According to HSE06 ΔSCF on r2SCAN geometries, a metal with a share of the trapped electrons at an O vacancy holding one H (charge -1; with two electrons trapped on metals) in a-GaZnO (Ga:Zn = 1:5) (remark: not checked against measurements; a learned potential made the glass; some sites may ionize in a larger cell; most sites are probably less stable than at charge +1) has a Ga 2p binding energy shift scatter (1σ, 14 sites where the selected atom is Ga) of 0.25 eV.
According to r2SCAN, an In atom (bonded to 6 O; 3.07 Å from the defect) at an O vacancy with one H 4.4 Å away (charge -1; as H on metal; the missing O was bonded to 2 In and 2 Zn; the metals nearest to the vacant site are In at 1.8 Å, In at 2.0 Å, Zn at 2.2 Å, Zn at 3.2 Å and In at 3.5 Å) in a-InZnO (In:Zn = 2:1) (remark: not checked against measurements; a learned potential made the glass; the structure isn't a minimum in HSE06; it may ionize in a larger cell; metals trap two of the electrons, and in HSE06 such forms are almost never as stable as charge +1; without the cell's charged background, about 0.2 eV higher per unit of positive charge; with the core hole its sign may differ) has a ΔE_B(In 1s, initial state) with respect to the pristine-film In average of 0.20 eV and an initial-state In 1s core-level binding energy shift relative to the same atom in the defect-free structure of 0.10 eV.
According to r2SCAN+rVV10//rev-vdW-DF2, Si2H6 on Cl-precovered Rh(211) (5.6 Cl/nm²) (in-plane cell area 1.07 nm²) (remark: the same calculation in rev-vdW-DF2 missed its lab check on clean surfaces; an adsorbed state may be short-lived; only a state on top of the layer, and a chemisorbed one may have been missed; it may split as it lands; the slab's lower magnetic state isn't used) has an E_ads (negative if bound) of -0.36 eV.
At the harmonic transition-state theory on optB88-vdW//rev-vdW-DF2 level, the reaction Ru(C6H6)(chd)* → Ru(chd)* + C6H6* on Ru(10-15) precovered with 5.9 O per nm² (1.69 nm² cell, chd: 1,3-cyclohexadiene) (remark: the same calculation in rev-vdW-DF2 missed its lab check on clean surfaces' barriers; the layer rearranges into a higher form than its reference, and a lower one may exist; the search may have missed a lower arrangement of the layer; may be too fast, as any rise to the separated fragments isn't counted) shows a log10 of the unblocked reaction probability per gas-surface encounter at 300 °C (no blocking by the layer) of 0.0.